{"formula": "InGaZnO4 (amorphous, 6.9 surface OH per nm²)", "case": "surface Ga atom (bonded to 4 O, and to O of the adsorbate; 1.1 Å below the adsorbate-free surface's top heavy atom) beside the adsorbed product of the step O-MoF5* + H2O → O-MoF4(OH)* + HF (earlier: MoF6 binds at O-H and loses F as HF), coverage 0.86 per nm²", "xc": "PBEsol ΔSCF on r²SCAN+rVV10 geometries", "remark": "its lab check passed, but had no case like this; one small patch, and a learned potential made the glass; the surface is metastable, as it has a lower form; its calibration, in a metal, may not carry over; the product may have lower forms", "E_B(Ga 2p3/2) (adsorbate-free surface E_vac = 0, calibrated to one experimental line) [eV]": 1122.00}
{"formula": "pristine (010) facet of β-phase Ga2O3", "case": "surface Ga atom (bonded to 3 O, and to F of the adsorbate; 0.1 Å above the adsorbate-free surface's top heavy atom) beside reacted WF6 (split into F5W (on Ga and O) and F (on Ga)), coverage 0.73 per nm²", "xc": "HSE06 ΔSCF on r²SCAN+rVV10 geometries", "remark": "its lab check passed, but had no case like this; the surface is metastable, as it has a lower form; its calibration, in a metal, may not carry over; other products may be lower", "E_B(Ga 2p3/2) (adsorbate-free surface E_vac = 0, calibrated to one experimental line) [eV]": 1122.57}
{"formula": "clean (10-10)-oriented GaN surface", "case": "surface Ga atom (bonded to 3 N, and to O of the adsorbate; level with the adsorbate-free surface's top heavy atom; Ga-N 1.87 to 1.95 Å, Ga-adsorbate O 2.16 Å) beside intact adsorbed CO2, coverage 1.01 per nm²", "xc": "r²SCAN ΔSCF on r²SCAN+rVV10 geometries", "remark": "its lab check passed, but had no case like this; its calibration, in a metal, may not carry over", "E_B(Ga 2p3/2) (adsorbate-free surface E_vac = 0, calibrated to one experimental line) [eV]": 1122.11}